Computed values

Within r²SCAN, InGaZnO4 (R3m) with W on 6.25% of the In sites (7.7×10²⁰ cm⁻³) (crystal with Ga and Zn in separate layers, periodic array of neutral dopants, at the undoped r2SCAN lattice, a competing form, site symmetry 3m) (remark: not checked against measurements) is found to have an excess energy over the preferred structure with the dopant on a site of 3m symmetry of 0.79 eV, an average distance from W to its nearest neighbors of 2.025 Å, a smallest interatomic separation between W and its nearest neighbors (NN) of 2.012 Å, a longest W nearest-neighbor bond length of 2.037 Å and a displacement of the W atom from its ideal lattice site of 0.05 Å.

Within r²SCAN, ZnO:Mo (P63mc, [Mo] = 1.2×10²¹ cm⁻³, 2.78% of Zn sites) (periodic array of neutral dopants, at the undoped r2SCAN lattice, a competing form, site symmetry 3m) (remark: not checked against measurements) is found to have an excess energy over the preferred structure with the dopant on a site of 3m symmetry of 0.80 eV, an average distance from Mo to its nearest neighbors of 1.985 Å, a smallest interatomic separation between Mo and its nearest neighbors (NN) of 1.955 Å, a longest Mo nearest-neighbor bond length of 2.073 Å and a displacement of the Mo atom from its ideal lattice site of 0.31 Å.

Within r²SCAN, In-doped 4H-SiC (P6₃mc, 1.3×10²¹ cm⁻³, 2.78% of Si sites substituted) (periodic array of neutral dopants, site beside 4 C (hexagonal), at the undoped r2SCAN lattice, a competing form, moved to the site beside 4 C (quasi-cubic), site symmetry 3m) (remark: not checked against measurements) is found to have an excess energy over the preferred structure with the dopant on a site of 3m symmetry of 0.04 eV, an average distance from In to its nearest neighbors of 2.122 Å, a smallest interatomic separation between In and its nearest neighbors (NN) of 2.102 Å, a longest In nearest-neighbor bond length of 2.128 Å, a displacement of the In atom from its ideal lattice site of 0.03 Å and a supercell magnetic moment per dopant atom of 0.76 μ_B.

Within r²SCAN, 4H-SiC (P63mc) with Bi on 6.25% of the Si sites (3.0×10²¹ cm⁻³) (periodic array of neutral dopants, site beside 4 C (quasi-cubic), at the undoped r2SCAN lattice, a competing form, moved to the site beside 4 C (hexagonal), site symmetry 3m) (remark: not checked against measurements) is found to have an excess energy over the preferred structure with the dopant on a site of 3m symmetry of 0.13 eV, an average distance from Bi to its nearest neighbors of 2.121 Å, a smallest interatomic separation between Bi and its nearest neighbors (NN) of 2.115 Å, a longest Bi nearest-neighbor bond length of 2.140 Å and a displacement of the Bi atom from its ideal lattice site of 0.02 Å.

Within r²SCAN, N-doped 3C-SiC (F-43m, 4.5×10²⁰ cm⁻³, 0.926% of Si sites substituted) (periodic array of neutral dopants, at the undoped r2SCAN lattice, a competing form, site symmetry -43m) (remark: not checked against measurements) is found to have an excess energy over the preferred structure with the dopant on a site of 3m symmetry of 0.41 eV, an average distance from N to its nearest neighbors of 1.710 Å and a displacement of the N atom from its ideal lattice site of 0.00 Å.